| Crystal | Symmetry | Case | Method | Remark | Result |
|---|---|---|---|---|---|
| RhAl | Pm-3m | Ta migration by the vacancy mechanism, on Rh's site, paired with a vacancy of Rh | r2SCAN | - | Bader charge of Ta (in the lowest state) -0.62 e; magnetic moment of Ta (in the lowest state) 1.08 μB; relaxation volume (in the lowest state) 3.2 Å³; shortest Ta-Al distance (in the lowest state) 2.66 Å; shortest Ta-Rh distance (in the lowest state) 2.97 Å |
| a 4-atom Al cluster on hydroxylated monoclinic HfO2(-111), with 2.3 terminal OH and 2.3 bridging OH per nm² | - | unreacted with the surface | r2SCAN+rVV10 | this method missed its lab check; the flat form isn't level | energy of the heaped or upright form less the flat-lying form -0.05 eV |
| cristobalite-like germanium diselenide | I-42d, no. 122 | Ba at the Ge position | r2SCAN+rVV10 | this charge state isn't settled | local moment on the Ba atom (charge +1, in its PAW sphere) 0.01 μB |
| near-surface diffusion of O deeper into Al/Co-terminated CoAl(110) | - | θ_O = 4.4 nm⁻² (3 atoms/cell), least-bound adatom, IS: lowest on-surface minimum, FS: lowest subsurface minimum at depth ≤ 2.15 Å, rest of the adlayer still adsorbed | BEEF-vdW on rescaled rev-vdW-DF2 geometries | not checked against measurements; a lower route may have been missed; the saddle leads to a state with another adatom moved | overall barrier (without zero-point energy) 2.32 eV |
| amorphous indium gallium oxide with an atomic In:Ga ratio of 2:1 | - | In atom (bonded to 4 O at 2.04 to 2.08 Å), sample 7, generated by quenching, no defect introduced | HSE06 on r2SCAN geometries | such values missed their lab check, which had only other elements; a learned potential made the glass | quadrupole coupling C_Q of ¹¹⁵In -160 MHz |
| amorphous In-Zn oxide (In:Zn = 1:1) | - | Zn atom (with a share of the trapped electrons; neighbours O at 1.97, 1.97 and 2.03 Å; nearest metal Zn at 2.77 Å; 1.75 Å from the defect) at an O vacancy with one H 2.3 Å away (charge -1; as H on metal; the missing O was bonded to 1 In and 3 Zn; the metals nearest to the vacant site are In at 1.5 Å, Zn at 1.7 Å, Zn at 1.9 Å, Zn at 2.4 Å and Zn at 3.4 Å) | LAK on r2SCAN geometries | such values missed their lab check; a learned potential made the glass; it may ionize in a larger cell; metals trap two of the electrons, and in HSE06 such forms are almost never as stable as charge +1 | quadrupole coupling C_Q of ⁶⁷Zn -14.3 MHz; field-gradient asymmetry η 0.40 |
| TS1 (aqueous Ge–O cleavage by OH⁻, Ge(OGeH3)2(OH)-OGeH3 cluster model of GeO2) | - | 3 further explicit waters, etchant at 1 mol/L, associative path; at this point: Ge-O forms and 2 H transfers | B3LYP-D4/C-PCM | - | Ge-O distance (bond to the leaving group) 1.781 Å; magnitude of the imaginary frequency 61 cm-1; Ge-O distance (forming bond) 2.308 Å; angle between the forming bond and the bond to the leaving group 83 degrees |
| an extra Zn atom in amorphous GeO2 | - | mean over cells' lowest sites | r2SCAN | not checked against measurements; a learned potential made the glass | transition level above valence band (+2/0) 2.19 eV |
| bare Rh(111) | - | Cl atom (bonded to W) of intact adsorbed WOCl4, coverage 1.01 per nm² | PBEsol ΔSCF on r2SCAN+rVV10 geometries | its lab check passed, but had no case like this; partly dissociated, with a bond stretched by over 18%; at best metastable, as a reacted form is lower; a charge-transfer final state, so the main line may lie higher | core-level Cl 2p3/2 binding energy (from the Fermi level, calibrated to one measured line) 198.10 eV |
| cation–anion codoped Pca2₁ Hf0.5Zr0.5O2 (Al on 3.12% of cation sites, H on 1.56% of anion sites) | - | zero stress, one Zr16Hf15AlO63H SQS supercell, best unconstrained minimum-energy path found for switching 32 f.u. | HSE06 on r2SCAN+rVV10 geometries | - | computed band gap (at the transition state) 5.89 eV |
| near-interface O vacancy in a-SiO2/β-Ga2O3(-201) | - | distance to interface 2 = 4.2 Å, in a-SiO2, Si coordination number 2 | HSE06 | one site in one model; this method missed its lab check | isotropic Si-29 hyperfine coupling of the atom with the most spin (charge state +1) -1216.1 MHz |
| AlN2Ti | I41/amd, no. 141 | migration of the Cl interstitial, kick-out configuration with Cl in place of N at the energy minimum, transport in the fastest direction, lying within the (001) plane | RPBE + harmonic transition-state theory on rescaled r2SCAN geometries and vibrations | not checked against measurements; the small cell strains the interstitial, raising its energy; the small cell strains the saddle, raising its energy; a lower path may have been missed; most of the impurity would be trapped at vacancies, so a measured diffusivity would be lower | log10 of the diffusivity in m²/s (100 °C) -51.1; log10 of the diffusivity in m²/s (400 °C) -31.7; log10 of the diffusivity in m²/s (800 °C) -22.7; activation energy of diffusion (Arrhenius slope at 400 °C) 3.22 eV; log10 of the diffusion prefactor D0 in m²/s (400 °C) -7.5 |
| normal Si–O bond close to the interface of HfO2/SiO2 on Si(110) | - | 1.0 Å into the amorphous SiO2 from interface 1, the upper (110) face of Si against SiO2, total charge 0, reaction: among the atoms of Si-O + H2, a step that breaks H-H and forms O-H and Si-H | HSE06 + transition-state theory with a kT/h prefactor | one path at one site in one model; a more direct path may be much lower; may include a change elsewhere in the stack; not checked against measurements | log10 of the zero-point-corrected reverse rate per second (at 125 °C) 7.8; log10 of the zero-point-corrected reverse rate per second (at 400 °C) 10.1 |
| initially bare (111) surface of Cu2O after replacing 0.8 O per nm² with 2 Cl each | - | 1.24 nm^2 surface supercell | r2SCAN+rVV10 | a rebuilt layer, which a real surface needn't reach; its electronic state is in doubt | number of broken back bonds in the cell 12 |
| tetragonal (P42/nmc) Hf0.25Zr0.75O2 with La on 12.5% of the cation sites and compensating vacancies on 3.12% of the O sites | - | stress-free, one quasi-random Zr21Hf7La4O62 cell | r2SCAN+rVV10 | not checked against measurements; the tetragonal cell is distorted, and is tetragonal only on average | shortest edge of the pseudocubic cell 5.166 Å; middle edge of the pseudocubic cell 5.179 Å; longest edge of the pseudocubic cell 5.182 Å |
| AlSc | Pm-3m, no. 221 | Sb in solid solution, chemical potentials bounded by the elemental phases or spontaneous vacancy formation, competing compounds not considered | RPBE on r2SCAN geometries | the same calculation in r2SCAN missed its lab check; this route is in doubt | equilibrium activation energy of diffusion by Al vacancies, from its most stable site (Sc-rich) 2.42 eV; equilibrium activation energy of diffusion by Al vacancies, from its most stable site (Al-rich) 3.28 eV |
| a-As2Se3 | - | reaction Se-Se + HF → Se-F + H-Se of one molecule with one Se-Se bond, one bond chosen as typical (2.33 Å), attacked Se coordinated by 1 Se and 1 As, leaving Se by 1 Se and 1 As, angle to the bond 103° | transition-state theory on r2SCAN+rVV10 | not checked against measurements; a learned potential made the glass; the highest of 2 saddles; no tunnelling or back reaction | log10 of the prefactor in s⁻¹ (including the zero-point term, 25 °C) 13.5; log10 of the rate constant in s⁻¹ (once the molecule is beside the bond, 400 °C) -4.8; log10 of the rate per bond in s⁻¹ (in equilibrium with the gas at 1 bar, 400 °C) -7.6; log10 of the prefactor in s⁻¹ (including the zero-point term, 400 °C) 12.8; log10 of the rate constant in s⁻¹ (once the molecule is beside the bond, 900 °C) 2.5; log10 of the rate per bond in s⁻¹ (in equilibrium with the gas at 1 bar, 900 °C) -1.7 |
| amorphous indium zinc oxide with an atomic In:Zn ratio of 1:2 | - | 48 Zn atoms, sample 6, generated by quenching, no defect introduced | r2SCAN | not checked against measurements; a learned potential made the glass | standard deviation over atoms of the initial-state Zn 1s shift 0.17 eV; lowest initial-state Zn 1s binding-energy shift (relative to their mean) -0.27 eV; highest initial-state Zn 1s binding-energy shift (relative to their mean) 0.37 eV |
| ordered Hf0.5Zr0.5O2 | Pc, no. 7 | defect pair of La at the Hf position and W at the Hf position, polar orthorhombic phase, Hf and Zr in alternate (001) planes, charge -2, spin 3/2, about C1 symmetry, nucleus: Zr with 7 O at 2.05 to 2.31 Å, 3.46 Å from the atom with the most spin | DD-PBE0 on HSE06 geometries | hardly checked against measurements for such a metal; the isotropic part lacks core polarization | axial ⁹¹Zr hyperfine coupling b (A∥ = a + 2b) -0.43 MHz |
| a-InGaZnO (In:Ga:Zn = 4:1:1) | - | O atom (bonded to 2 In and 2 Zn; 2.94 Å from the defect) at an O vacancy (charge +2; the missing O was bonded to 3 In and 2 Zn; nearest metals In at 2.3 Å, Zn at 2.5 Å, In at 2.5 Å, Zn at 2.5 Å and In at 2.6 Å) | r2SCAN | not checked against measurements; a learned potential made the glass; includes a lasting rearrangement of the glass; without the cell's charged background, about 0.2 eV higher per unit of positive charge; with the core hole its sign may differ | initial-state O 1s binding-energy shift (relative to its element's mean in the defect-free film) 0.61 eV; initial-state O 1s binding-energy shift (relative to the same atom without the defect) 0.35 eV |
| bare Ta(110) | - | reaction N2H4 → NHNH2* + H* (dissociative adsorption), 1.23 nm² cell | r2SCAN+rVV10 | - | H-N distance at the transition state (a bond that the reaction breaks) 1.24 Å; lower bound on the transition state's imaginary frequency 1034 cm-1 |
| amorphous indium gallium oxide with an atomic In:Ga ratio of 1:1 | - | O atom (neighbours Ga at 1.89 Å (which has 4 O), Ga at 1.93 Å (4 O), Ga at 1.94 Å (4 O); 2.34 Å from the defect) at an O vacancy (charge 0; the missing O was bonded to 2 In and 2 Ga; nearest metals In at 2.0 Å, Ga at 2.0 Å, Ga at 2.4 Å, In at 2.9 Å and In at 3.4 Å) | LAK ΔSCF on r2SCAN geometries | not checked against measurements; a learned potential made the glass | core-level O 1s binding-energy shift (relative to its element's mean in the defect-free film) 0.95 eV |
| hydroxylated α-Al2O3(0001) with a bridging OH density of 15.3 nm⁻² | - | band of the C-C stretch of CH2 bonded to two C (mixed with the bend of CH bonded to two C and Ru; one mode per cell) at the reacting site after the step Ru(chd)(CO)3 → Ru(chd)(CO)2* + CO (chd = 1,3-cyclohexadiene), supercell cross-section 1.4 nm² | r2SCAN+rVV10 | the product may have lower forms | mean length of the stretching bonds 1.518 Å; Cartesian force constant between the bond's two atoms (along the bond) 17.8 eV/Å²; share of the named motion in the band 24 % |
| H_i in a-In-Hf-Zn-O (In:Hf:Zn = 3:1:2) | - | in charge state -1, bonded as H–O(Zn)(In)2 with O–Zn 2.06 Å and O–In 2.19, 2.57 Å, next O 2.07 Å from H | r2SCAN | a learned potential made the glass; this method's wavenumbers just missed their lab check | harmonic O-H stretch wavenumber 3498 cm-1; O-H bond length 0.978 Å; Bader charge of H 0.59 e |